{"compound": "W", "space_group": "Pm-3n, no. 223", "system": "-1.5% [110] uniaxial strain, lateral dimensions fixed", "method": "r²SCAN", "strain energy Es [meV atom⁻¹]": 5.998, "longitudinal stress in uniaxial tension (+) or compression (−) [GPa]": -7.968}
{"compound": "Al3As4In4P3", "space_group": "R3m, no. 160", "method": "HSE06", "theoretical Eg^dir [eV]": 1.247}
{"compound": "Cr2CuTe4", "space_group": "Fd-3m, no. 227", "system": "parallel magnetic moments", "method": "HSE12s", "total magnetic moment per atom [Bohr magnetons per atom]": 0.80, "observed": "Cr2CuTe4 (Fd-3m): saturation moment per atom 0.71 μB (approximate value)"}
{"compound": "Al2Mg2Se5", "space_group": "P-3m1, no. 164", "method": "r2SCAN+D3(BJ)", "harmonic average of the effective mass of holes over crystal directions [m_e]": 0.692}
{"compound": "As2BaO6", "space_group": "C2/c, no. 15", "system": "uniaxial strain ε = -1.5% along [001]", "method": "PBEsol", "electron effective mass [m_e]": 0.46}
{"compound": "BiCd2Rb2Sb", "space_group": "P4mm, no. 99", "method": "PBEsol", "G_VRH [GPa]": 11.05, "modulus of elasticity (Hill average) [GPa]": 28.21, "C11 [GPa]": 44.53, "C12 [GPa]": 11.32, "C13 [GPa]": 12.94, "C33 [GPa]": 28.78}
{"compound": "AgAl5CuRh", "space_group": "P3m1, no. 156", "method": "MS-PBEl", "heat of formation [eV per atom]": -0.36}
{"compound": "Cu2S4SiSr", "space_group": "P-42c, no. 112", "system": "at a pressure of 1.5 GPa", "method": "r²SCAN", "harmonic average of the effective mass of holes over crystal directions [m_e]": 1.499}
{"compound": "C4GaLiN4", "space_group": "P-43m, no. 215", "method": "PET-OMAD-S+D3(BJ) (machine-learned potential)", "heat of formation [eV per atom]": 0.18}
{"compound": "Pb7Si", "space_group": "P-4m2", "method": "LDA", "remark": "doubtful", "DOS near EF (about ±0.2 eV) [states/eV per atom]": 0.308}
{"compound": "Cl6GeMn2", "space_group": "C2/m, no. 12", "method": "rVV10", "total magnetic moment per atom [Bohr magnetons per atom]": 1.11}
{"compound": "In2Al5GaTe4S4", "space_group": "Cm", "system": "+1.2% biaxial strain in the (100) plane", "method": "rVV10", "strain energy Es [meV atom⁻¹]": 1.933, "average of the two in-plane principal stresses (tension taken as positive) [GPa]": 0.911}
{"compound": "ScTa3B4", "space_group": "Pmm2", "method": "PBEsol", "V/N [Å3/atom]": 11.5}
{"compound": "ordered Sr0.5Ca0.5PdAl2Si", "space_group": "C2, no. 5", "method": "r2SCAN+rVV10+SOC", "DOS near EF (about ±0.2 eV) [states/eV per atom]": 0.268}
{"compound": "CoFe2Mn", "space_group": "P4/mmm, no. 123", "method": "PBEsol", "total magnetic moment per atom [Bohr magnetons per atom]": 1.85}
{"compound": "Nb3SSe7Ti", "space_group": "Pm, no. 6", "method": "r2SCAN+D3(BJ)", "heat of formation [eV per atom]": -1.05}